Computed values

formula, symmetry, case, expt., method, remark, result
Lu2 O5 Zr1, Cmcm, -, -, r2SCAN+D3(BJ), -, E_form -3.83 eV atom⁻¹
As2 Ba1 Hf1 O8, C2/m, "N_O (site 2 of 3), 1 of 24 replaced", -, PBEsol, doubtful: two programs disagree under PBEsol, maximum atom-resolved spin moment 0.566 μ_B
Al4 Hf1 Ni2 Zn1, I4/mmm, "Ni_Zn^{×}, 32-atom host supercell", -, r²SCAN, -, density of states within about 0.4 eV of the Fermi energy 0.420 states/eV per atom
Nb3 S1, Pm-3n, -, -, PBEsol, -, E_form -0.29 eV atom⁻¹
Co1 Gd1 Si3, I4mm, -, -, r²SCAN, -, V/N 15.6 Å^3/atom
Sr2CaMgCl8, Immm, -, -, SCAN+rVV10, -, V/N 28.6 Å^3/atom
As1 Fe1 Ni5, P4/mmm, -, -, PBEsol, -, V/N 11.7 Å^3/atom
(0 0 1) Ag1 Sr2 surface, C2/m, thickness t = 15.0 Å, -, HSE06, doubtful: it includes the strain energy of another functional's geometry, surface energy σ 0.44 J m-2
(1 0 0) Al1 Ru4 Ti3 surface, I4/mmm, thickness t = 6.4 Å, -, r2SCAN+D3(BJ)-ATM, -, surface energy σ 3.04 J m-2
Ca1 I2, R-3m, "v_I^{×}, 36-atom host supercell", undoped Ca1 I2 (P-3m1): band gap 6.0 eV, r2SCAN0, -, calculated largest spacing between adjacent energy levels near the Fermi level 2.815 eV; calculated electronic gap between occupied and empty levels 2.388 eV; total spin magnetic moment of the cell 1 μ_B; maximum atom-resolved spin moment 0.041 μ_B
(1 0 0) Bi1 La1 O2 Te1 surface, I4mm, thickness t = 4.0 Å, -, HSE03, -, VBM depth below vacuum 4.70 eV
Ag2 O4 Pd1 Pt1, P2/m, -, -, HSE06, doubtful: it includes the strain energy of another functional's geometry, PdAgO2–PtAgO2 mixing energy (P2/m endmembers as reference) 43.95 meV per atom
Pt2Sn3, R-3c, "(10-11) surface, 5.6 Å film", -, PET-OMat-S (machine-learned potential), -, surface energy σ 0.63 J m-2
Al2 Ga1 In3 Te6, Cm, -, -, r2SCAN+D3(BJ), -, directionally averaged hole effective mass (harmonic mean) 0.469 mₑ; Ga2AlTe3–In2AlTe3 mixing energy (C2/m endmembers as reference) 9.090 meV per atom
K2TlInO4, P2/m, "Zn substituting for In, 1 in 4", -, SevenNet-l3i5+D3(BJ) (machine-learned potential), -, substitution energy E_sub 1.60 eV
K2 Mo1 O2 S2, C2/c, -, -, r²SCAN, -, V/N 23.4 Å^3/atom